Simulation summary

When Th4U3Tc3 (space group P63mc) (no spin) is calculated with r²SCAN, the theoretical E_g is 0.00 eV.
When CrMn₂C₂ (space group Pnma) is calculated with GGA-PBE, the enthalpy of formation is -0.05 eV atom⁻¹.
When fluorite-type dysprosium dihydride is calculated with GGA-PBE, the D_calc is 7.76 g/cm³ and the density of states at the Fermi level is 0.23 per eV per atom. As measured, it has a density of 7.76 g/cm³ (fluorite).
When Mg₂Cd₃Pb₄ (space group P4/nmm) is calculated with r²SCAN, the enthalpy of formation is -0.02 eV atom⁻¹.
We ran HSE on Ra2ThO4 (space group Pbam) and found that its cell volume per atom is 20.3 A^3/atom.
We ran r²SCAN on LaPtSb (space group P6₃mc) and found that its cell volume per atom is 25.5 A^3/atom.
When TmIr3B (space group Pm-3m) is calculated with GGA-PBE, the modulus of rigidity (G) is 113.1 GPa and the elastic modulus is 291 GPa.
We ran r²SCAN on RaNiIO₆ (space group P312) and found that its cell volume per atom is 15.2 A^3/atom.